Simulation summary

NbSe2, two-dimensional (2D) nanosheet by r2SCAN => N(E) within ~0.2 eV of EF 0.895 states/eV per atom